Computed values

Crystal & Space group & Case & Theory & Remark & Result \\
\hline
Hf3TiSe5Te3 & P3m1 & Sb substituting for Se (site 5 of 5), 5% Sb & HSE06+D3(BJ) & - & density of states within about 0.4 eV of the Fermi level 0.166 states/eV per atom \\
hexagonal MoNbSe2Te2 & P-6m2, hexagonal & neutral Mo-on-Te antisite, supercell of 24 atoms & r2SCAN+rVV10 & - & density of states within about 0.4 eV of the Fermi level 0.517 states/eV per atom \\
CaAu10Cu2 & P-1 & neutral Au vacancy (12-fold site), 26-atom cell & PBEsol & - & density of states within about 0.4 eV of the Fermi level 0.294 states/eV per atom \\
tetragonal MoRh5V4 & P4/mmm, tetragonal & Nb atom occupying a vanadium lattice site (site 2 of 2), doped with 25% niobium & LDA & - & density of states within about 0.4 eV of the Fermi level 0.941 states/eV per atom \\
hexagonal Ge3Sc5 & P63/mcm, hexagonal & Au atom occupying a Sc lattice site (8-fold site), substituted fraction x = 1/20 & PBEsol & - & density of states within about 0.4 eV of the Fermi level 0.675 states/eV per atom \\
hexagonal HfN6Nb3Ta2 & P-6m2, hexagonal & neutral interstitial N, supercell of 48 atoms & GAM & - & density of states within about 0.4 eV of the Fermi level 0.227 states/eV per atom \\
MnAu7 & C2/m & - & EV93 & - & density of states within about 0.4 eV of the Fermi level 0.316 states/eV per atom; spin polarisation near the Fermi level -7.33 %; largest spin moment on one atom 4.064 μB \\
tetragonal Ag4Ca2Ge3Sc & P-4m2, tetragonal & - & HISS & - & density of states within about 0.4 eV of the Fermi level 0.324 states/eV per atom \\
monoclinic Al4Ni2TiZn & C2/m, monoclinic & Hf atom occupying a Ti lattice site, substituted fraction x = 1/4 & optB88-vdW & - & density of states within about 0.4 eV of the Fermi level 0.417 states/eV per atom \\
La2Cu2O5 & P42/m & Hf substituting for La, 1 in 8 & HSE06 & doubtful: the cells may differ in a second way, such as a distortion that only some of them made, so their differences needn't come from the stated change & density of states within about 0.4 eV of the Fermi level 0.176 states/eV per atom \\
orthorhombic As2Sc7Te2 & Imm2, orthorhombic & neutral Te vacancy (8-fold site), supercell of 33 atoms & BEEF-vdW & doubtful: the average over energy may be far from the value at the Fermi level itself, and can even change the other way & density of states within about 0.4 eV of the Fermi level 1.071 states/eV per atom \\
monoclinic OSSe3TeZr3 & Cm, monoclinic & - & MS-B86bl & - & density of states within about 0.4 eV of the Fermi level 0.152 states/eV per atom \\